Calculated properties

We ran PET-MAD-S 1.6 (machine-learned potential) on Sn4C2AsSe (P-6m2) (remark: without LO-TO splitting) and found that its highest Γ-point phonon frequency is 256 cm-1.
When Mg₂O₆WYb (#146) is calculated with DFT (PBEsol) (remark: 4f levels left out), the calculated lowest direct band-gap energy E_dir is 3.461 eV.
When NbRh₂ (#227) is calculated with hybrid DFT (HSE06) (remark: without LO-TO splitting), the highest Γ-point phonon frequency is 347 cm-1.
When C₁₀H₈N₂ (#14) (at 4.5 GPa) is calculated with PBEsol+D3(BJ), the calculated lowest direct band-gap energy E_dir is 2.823 eV.
We ran DFT (r2SCAN) on Lu₆O₁₂Te (#148) (remark: doubtful) and found that its mh* (harmonic average over directions) is 2.151 m₀.
We ran AM05 on AgPtRu₆ (#10) (remark: doubtful: it includes the strain energy of another functional's geometry) and found that its formation enthalpy is 0.2 eV per atom.
We ran DFT (LDA) on AuMn₃Nb₂ (#194) and found that its electronic density of states near the Fermi level (within about 0.4 eV) is 1.029 states/eV per atom.
When Li10SiP2Se12 (P42mc) (-1% uniaxial strain along [100]) is calculated with DFT (PBEsol), the E(ε) − E(0) is 0.185 meV atom⁻¹ and the uniaxial stress (+ tensile, − compressive) is -0.273 GPa.